elemental silver (Ag) (space group Fm$\bar{3}$m), substrate-free layer, 1.19 nm thick, parallel to the (111) plane, at 300 K, for charge transport in the [1$\bar{2}$1] direction in a slab of 5 atomic planes by RPBE on rescaled r2SCAN geometries (remark: not checked against measurements) => ballistic conductance normalised to width 13.1 G₀/nm, conductance per unit cross-section in the ballistic limit 0.835 ×10¹⁵ S/m², ratio of ballistic conductance per cross-sectional area to that of the bulk 1.01, conductivity ratio σ/σ$_{bulk}$ assuming equal, constant relaxation times 0.982
an isolated pair of neutral In and W atoms, lowest electronic state found, spin-unrestricted by scalar-relativistic ωB97M-V (remark: unlike r2SCAN's) => difference between the numbers of majority- and minority-spin electrons at 1 Å 1
hafnium zirconate (HfZrO$_{4}$) (space group P$\bar{1}$), antimony on the zirconium site (SbZr), alloy with an ordered atomic arrangement by r2SCAN meta-GGA => Bader charge of the Sb atom in charge state +1 3.05 e, Bader charge of the Sb atom in charge state -1 2.07 e
the (31-43) twin boundary in hcp Re by r2SCAN meta-GGA (remark: not checked against measurements) => work of separation 5.70 J m-2
non-crystalline In–Ga–Zn oxide with [In]:[Ga]:[Zn] = 1:1:2, O atom (bonded to 1 In, 1 Ga and 2 Zn at 1.94 to 2.14 Å), defect-free, melt-quenched sample 5 by r2SCAN meta-GGA (remark: such values missed their lab check; a learned potential made the glass) => C_Q(¹⁷O) 2.85 MHz, η$_{Q}$ 0.76
clean C54-TiSi$_{2}$(001) surface, reaction HfCp2Me2 → Hf(C5H5)Me2* + C5H5* (HfCp2Me2 = bis(cyclopentadienyl)dimethylhafnium), at a gas pressure of 10 Pa, in a 1.57 nm² simulation cell by transition-state theory on r2SCAN+rVV10 (remark: this method missed its lab check on sticking probabilities; a lower, reacted state exists; other bonds change too; the saddle may be that of another motion; the slab has a lower form) => Arrhenius activation energy of the reaction from the adsorbed state at 250 °C 0.31 eV, log10(A / s⁻¹) for the reaction from the adsorbed state at 250 °C 10.8, log10(k/s⁻¹) from the adsorbed state at 250 °C 7.8, common logarithm of the rate coefficient for the reverse process (per second) at 250 °C -0.6, log10 of the forward rate per site in s⁻¹ at 250 °C, ignoring the reverse reaction 4.1
underdense amorphous InGaZnO$_{4}$ of density 5.53 g/cm³, O atom (bonded to 1 In, 1 Ga and 2 Zn; 2.64 Å from the defect) at an O vacancy holding one H (charge +1; as H on metal; the missing O was bonded to 1 Ga and 3 Zn; nearest metals Ga at 1.9 Å, Zn at 2.1 Å, Zn at 2.7 Å, Zn at 3.3 Å and Zn at 3.4 Å) by r2SCAN meta-GGA (remark: not checked against measurements; a learned potential made the glass; without the cell's charged background, about 0.2 eV higher per unit of positive charge; with the core hole its sign may differ) => initial-state O 1s core-level shift (CLS) from the mean O binding energy in the defect-free film 0.39 eV, O 1s BE shift (initial state only, same atom, defective minus pristine) 0.07 eV
nickel–thallium neutral-atom pair in isolation, stationary Ni atom bombarded by Tl at the stated lab energy, classical treatment, repulsive wall only, lowest state found by scalar-relativistic r2SCAN (remark: not checked against measurements) => nuclear contribution to the stopping cross section at 448 eV 726 eV Å², nuclear contribution to the stopping cross section at 1345 eV 1390 eV Å², nuclear contribution to the stopping cross section at 4482 eV 2600 eV Å², nuclear contribution to the stopping cross section at 13446 eV 4360 eV Å²
initially bare Si(100), with buckled dimers (p(2×2)), then modified (added HCl: 5.1 per nm²), recoil ejection of Cl from the surface, kick along the outward normal to the Cl atom, which has 1 Cl-Si bond to the surface and is outermost, 1.18 nm² cell at 0 K by r2SCAN+rVV10 on r2SCAN geometries (remark: the same calculation in r2SCAN missed its lab check on differences between elements' cohesive energies) => energy required to fully detach neutral Cl without re-optimisation of any atomic positions 4.30 eV
BH$_{2}$OC(CH$_{3}$)(CHC(CH$_{3}$)(O))* on Ru(10$\bar{1}$1) by optB88-vdW//rev-vdW-DF2 (remark: the same calculation in rev-vdW-DF2 missed its lab check on binding energies; some starts fell apart, so it may be short-lived) => Gibbs free energy change on adsorption (harmonic) at 200 °C and 10 Pa -1.43 eV, Gibbs free energy change on adsorption (harmonic) at 300 °C and 10 Pa -1.12 eV, Gibbs free energy change on adsorption (harmonic) at 400 °C and 10 Pa -0.82 eV
lithium–chromium neutral-atom pair in isolation, best candidate found for the electronic ground state by scalar-relativistic r2SCAN => gap from the lowest to the next electron configuration found with the atoms 1 Å apart 0.33 eV, gap from the lowest to the next electron configuration found with the atoms 1.1 Å apart 0.02 eV, gap from the lowest to the next electron configuration found with the atoms 1.2 Å apart 0.27 eV, gap from the lowest to the next electron configuration found with the atoms 1.3 Å apart 0.59 eV, gap from the lowest to the next electron configuration found with the atoms 1.4 Å apart 0.76 eV, gap from the lowest to the next electron configuration found with the atoms 1.5 Å apart 0.90 eV
titanium–niobium neutral-atom pair in isolation, zero of energy at infinitely separated atoms, lowest electronic state obtained by scalar-relativistic PBE0 (remark: not checked against measurements) => pair potential V(r) at r = 0.6 Å 878.3 eV, pair potential V(r) at r = 0.7 Å 519.9 eV, pair potential V(r) at r = 0.8 Å 302.8 eV, pair potential V(r) at r = 0.9 Å 178.4 eV, pair potential V(r) at r = 1 Å 108.2 eV, pair potential V(r) at r = 1.1 Å 65.04 eV
gas-phase reaction PH2(tBu) → PH2 + tBu by a collision-limit estimate on CCSD(T)//PBE0-D3(BJ) (remark: not checked against measurements) => maximum possible log10 k∞ at 200 °C, k∞ in s⁻¹ -11.0, maximum possible log10 k∞ at 300 °C, k∞ in s⁻¹ -5.8, maximum possible log10 k∞ at 400 °C, k∞ in s⁻¹ -2.1
N$_{2}$H$_{4}$ adsorbed on Si$_{0.5}$Ge$_{0.5}$(100) terminated by OH at every dimer Si and H at every dimer Ge, on alternating sides of the row, not dissociated, surface concentration 0.82E14 cm-2 by r2SCAN+rVV10 (remark: one random arrangement of the alloy) => shortest donor-H-to-acceptor distance in O-H···N hydrogen bonds from the surface 1.65 Å, largest N-H bond length change upon adsorption 0.006 Å, largest change in N-N bond length on adsorption 0.001 Å
amorphous In-Ga-Zn oxide (In:Ga:Zn = 3:1:1), O atom (bonded to 3 In and 1 Ga; 3.56 Å from the defect) at interstitial H (charge -1; as H on metal; nearest metals In at 1.8 Å, Ga at 1.8 Å, In at 3.1 Å, Ga at 3.1 Å and In at 3.4 Å) by HSE06 on r2SCAN geometries (remark: such values missed their lab check; a learned potential made the glass; usually not the lowest form at this charge) => C_Q(¹⁷O) 2.98 MHz
(Si2Ga)≡N• dangling bond near the Si$_{3}$N$_{4}$/polar GaN interfaces, 1.5 Å into the amorphous Si3N4 from interface 1, the Ga face, (0001), of GaN against Si3N4, total charge 0, reaction: N-H + H′2 → N-H′ + HH′ by HISS (remark: one path at one site in one model; not checked against measurements) => energy of the reaction's starting structure, taking the isolated uncharged passivated site plus H$_{2}$ in vacuum as zero 0.83 eV, energy of the transition state with respect to a lone neutral passivated site and a free H$_{2}$ molecule 2.42 eV, final-state energy relative to the isolated neutral passivated site and gas-phase H$_{2}$ 0.83 eV
wurtzite Al$_{0.75}$Sc$_{0.25}$N with Be on 12.5% of the cation sites and compensating vacancies on 4.17% of the N sites, σ = 0, monodomain, single SQS configuration, Al$_{30}$Sc$_{12}$Be$_{6}$N$_{46}$ by DFT-LDA (remark: not checked against measurements; functionals disagree widely) => e33 2.58 C/m²
cyclo[C(CHC)CCHCHCH]* on Al-terminated RuAl(100) by r2SCAN+rVV10//rev-vdW-DF2 (remark: the same calculation in rev-vdW-DF2 missed its lab check) => formation energy referenced to gas-phase CH$_{4}$ and H$_{2}$ 10.12 eV
BaPdAs (space group P-6m2) by RPBE + Boltzmann transport with electron-phonon scattering (remark: the same calculation in r2SCAN missed its lab check on Hall coefficients for a constant mean free path; without dispersion, so weakly bound layers or chains may lie too far apart; so anisotropic that a polycrystal's value can lie far from the mean) => ordinary Hall coefficient R$_{0}$ at 295 K in a weak field parallel to a (negative for electron-like carriers) 4.71 ×10⁻¹⁰ m³/C, ordinary Hall coefficient R$_{0}$ in the low-field limit (T = 295 K, H ∥ c, negative for electrons) 5.70 ×10⁻¹⁰ m³/C, orientationally averaged weak-field ordinary Hall coefficient at 295 K 5.04 ×10⁻¹⁰ m³/C, lattice-scattering-limited Hall mobility at 295 K based on averages over directions 14 cm²/(V s)
bare W(110), reaction Ru(tmm)(CO)3 → C7H5O3Ru* + H* (by C-H scission; Ru(tmm)(CO)3 = tricarbonyl(trimethylenemethane)ruthenium) at a full inhibitor layer of butanal (bound by butanal → C4H7O* + ½ H2; 4.0 per nm²), 1.48 nm² cell by r2SCAN+rVV10 (remark: not checked against measurements; an unconfirmed saddle; the inhibitors move aside, over an unknown barrier) => E$_{TS}$ relative to the separated reactants 1.71 eV, activation barrier from the adsorbed state 2.15 eV, change in transition-state energy due to the inhibitor (inhibited − uninhibited, most favorable site on each) 7.49 eV
YAl$_{2}$Ge$_{2}$ (yttrium aluminum germanide) (space group P$\bar{3}$m1), structure optimized with r2SCAN by PBEsol + Boltzmann transport with a constant mean free path (remark: the same calculation in r2SCAN missed its lab check; so anisotropic that a polycrystal's value can lie far from the mean) => ordinary Hall coefficient R$_{0}$ at 295 K in a weak field parallel to a (negative for electron-like carriers) -7.33 ×10⁻¹⁰ m³/C, ordinary Hall coefficient R$_{0}$ in the low-field limit (T = 295 K, H ∥ c, negative for electrons) -1.29 ×10⁻¹⁰ m³/C, orientationally averaged weak-field ordinary Hall coefficient at 295 K -5.32 ×10⁻¹⁰ m³/C
short-circuited W(110)/Pca2_1-Hf$_{0.5}$Zr$_{0.5}$O$_{2}$(001)/W(110) heterostructure, 8 cation planes thick, ordered alloy, bcc W strained to fit the film, abrupt single-domain model, polarization counted from cubic fluorite, with 1/2 N added for each outermost cation at its top interface, at the bottom electrode by PBEsol on r2SCAN+rVV10 geometries (remark: the same calculation in r2SCAN+rVV10 missed its lab check; includes any change in the interface's bonding) => electron barrier change ΔΦ$_{n}$ upon polarization switching (away from the electrode minus toward it) -0.27 eV
4-cation-layer rutile (P42/mnm) TiO$_{2}$(110) slab in vacuum, cell: 2×1, cell area: 38 Å², H$_{2}$O uptake: 4 per face per cell by PBEsol on r2SCAN+rVV10 geometries (remark: not checked against measurements; these methods wrongly put other TiO2 phases below rutile) => energy relative to bulk rutile (P42/mnm) and isolated H$_{2}$O at 0 K -250.0 meV per cation
a-Ta2O5 (4.7 OH nm⁻²) with adsorbed Mo(CO)5 formed from Mo(CO)6 by release of CO, reaction Mo(CO)5* + H2 → Mo(CO)4(H2)* + CO, in-plane cell area 1.27 nm², pressure of the gas 10 Pa by transition-state theory on rev-vdW-DF2//r2SCAN+rVV10 (remark: not checked against measurements; one patch of a glass that a learned potential made; the adsorbed and transition states count from slightly different forms of the surface; the ligand could probably leave far faster unaided; the reference surface relaxed to a lower form; the saddle may be that of another motion; the slab has a lower form) => log10(k/s⁻¹) from the adsorbed state at 250 °C 3.1
(111) surface of copper carrying 4.6 F per nm² on the terrace, etch step *CuF + *F → CuF2(g) (the Cu is an adatom, and takes F from the terrace), 0.88 nm² supercell by RPBE//r2SCAN+rVV10 (remark: not checked against measurements) => E$_{a}$ from the initial state of the path 0.12 eV, reverse barrier from the adsorbed products 0.68 eV
exchange reaction MoF$_{6}$(g) + Al(N(CH$_{3}$)$_{2}$)3(g) → Mo(N(CH$_{3}$)$_{2}$)F$_{5}$(g) + Al(N(CH$_{3}$)$_{2}$)2F(g) by ωB97X-D3(BJ) => entropy change of the reaction at 298 K and 1 bar 53.3 J/(mol K), ΔZPE_rxn -1.2 kJ/mol
gaseous ZrF3Cl, name: chlorotrifluorozirconium by B2GP-PLYP-D3(BJ)//ωB97X-D3(BJ) => ionization energy without geometry relaxation 12.51 eV
amorphous SiO$_{2}$ with 4.1 OH groups per square nanometer, reaction O-H* + O-GaMe2* → (O)2GaMe* + CH4 (later ligand exchange; following O-H* + GaMe3 → O-GaMe2* + CH4; the grafted Ga is bonded to one O and one OH of the surface), 1.45 nm² supercell by transition-state theory on rev-vdW-DF2//r2SCAN+rVV10 (remark: r2SCAN+rVV10 missed its lab check on barriers; one patch of a glass that a learned potential made) => log10 of the rate constant in s⁻¹ at 100 °C -2.4, log10 of the rate constant in s⁻¹ at 200 °C 0.8, log10 of the rate constant in s⁻¹ at 300 °C 2.9, log10 of the rate constant in s⁻¹ at 400 °C 4.4
tungsten silicide (WSi$_{2}$) (space group I4/mmm), C11b, compression ∥ [100], all other σ$_{ij}$ = 0 by r2SCAN meta-GGA (remark: not checked against measurements; in r2SCAN an instability sets in before the peak) => ideal strength in compression (first peak of true stress vs. strain) 57.4 GPa, compressive strain (L$_{0}$ − L)/L$_{0}$ at the stress peak 14 %, ideal strength to Young's modulus ratio 0.137
nickel monosilicide (NiSi) (space group Pnma), substrate-free layer, 3.07 nm thick, parallel to the (100) plane, 48-atomic-layer slab, both surfaces Si-terminated, unrelaxed spacing of 0.87 Å to the subsurface Ni layer, T = 300 K, transport along [001] by r2SCAN meta-GGA (remark: not checked against measurements) => ballistic conductance normalised to width 15.5 G₀/nm, conductance per unit cross-section in the ballistic limit 0.391 ×10¹⁵ S/m², ratio of ballistic conductance per cross-sectional area to that of the bulk 0.778, conductivity ratio σ/σ$_{bulk}$ assuming equal, constant relaxation times 0.536
unsupported (100) nanosheet comprising 7 cationic layers of m-ZrO$_{2}$ (P21/c), clean slab by r2SCAN+rVV10 (remark: not checked against measurements) => CN_eff (cation layer 7 from the higher-E$_{vac}$ side) 4.7
gaseous W(CO)2(PH3)⁺, doublet, cation of: dicarbonyl(phosphine)tungsten by ωB97X-D3(BJ) (remark: a ground state's spin is unsure) => E$_{ZPE}$ 1.223 eV